Computed values

We ran r²SCAN on orthorhombic PdNiY2 (space group No. 26) and found that its quadrupole coupling size (Pd) is 130 MHz and its highest NQR line (Pd) is 36.6 MHz.